{"compound": "ZnGa₂SnN₄", "space_group": "P-42m", "method": "r²SCAN", "ρ [g/cm^3]": 6.37, "energy relative to competing phases [meV/atom]": 24, "cohesion energy [eV atom⁻¹]": 4.04}
{"compound": "CaNb2O6", "space_group": "P-3", "method": "r²SCAN", "static dielectric constant ε0": 20, "measured": "CaNb2O6 (Pbcn): static permittivity 22.8 (298 K, component 11, at 5-500 kHz)"}
{"compound": "Ag₂CuO₄", "space_group": "P2₁/c", "method": "r²SCAN+U", "ρ [g/cm^3]": 6.85}
{"compound": "In₃Ga₄AlSe₁₂S₈", "space_group": "P1", "method": "r²SCAN+rVV10", "enthalpy of formation [eV atom⁻¹]": -0.5}
{"compound": "Nb4CoSi", "space_group": "P4/mcc", "method": "r²SCAN", "shear modulus of elasticity [GPa]": 109, "modulus of elasticity in tension [GPa]": 276}
{"compound": "ScMgAl2", "space_group": "I4/mmm", "method": "r²SCAN+rVV10", "net magnetization [μB/atom]": 0.0}
{"compound": "Ag₂HgTiS₄", "space_group": "Pmn2₁", "method": "r²SCAN+rVV10", "net magnetization [μB/atom]": 0.0}
{"compound": "Al₄GeAs₃", "space_group": "P-43m", "system": "(210)-oriented surface", "method": "r²SCAN", "specific surface energy [J/m²]": 0.8}
{"compound": "LiAlGeSi₆As₂", "space_group": "P3m1", "system": "temperature: 300", "method": "HSE", "maximum directional lattice thermal conductivity κ_lat at T = 300 K (BTE with HSE06 force constants) [W/(m·K)]": 36.98, "κL,avg (300 K, isotopically pure, BTE, HSE06) [W/(m·K)]": 27.11, "four-phonon scattering fraction for heat-carrying phonons at 300 K (BTE, HSE06) [%]": 8.9, "phonon mean free path at 50% cumulative lattice thermal conductivity at 300 K (BTE, HSE06) [nm]": 90.7, "BTE-calculated a-axis lattice thermal conductivity κL at T = 300 K at the HSE06 level [W/(m·K)]": 36.98, "κph,b (300 K, HSE06 BTE) [W/(m·K)]": 36.98}
{"compound": "PbSnSb₂Te₂", "space_group": "P3m1", "method": "r²SCAN+rVV10", "enthalpy of formation [eV atom⁻¹]": -0.2}
{"compound": "Sr4Ta3O10", "space_group": "I4/mmm", "method": "r²SCAN", "transport spin polarization (negative if minority spins dominate) [%]": 0.00, "smallest principal plasma frequency [eV]": 1.75, "largest plasma energy ħω_p along any direction [eV]": 4.40, "resistivity–mean free path product [10⁻¹⁶ Ω m²]": 21.1, "resistivity times electron mean free path along the axis where the product is smallest [10⁻¹⁶ Ω m²]": 16.1, "worst-axis ρλ product [10⁻¹⁶ Ω m²]": 56.0}
{"compound": "LuHfPt₂Sn₂", "space_group": "I-42d", "method": "r²SCAN, with independent particles", "thin-film extinction coefficient (k) at λ = 193 nm": 2.37, "film refractive index at 193 nm": 1.94, "film thickness required to reach an optical density of 3 at 193 nm [nm]": 44}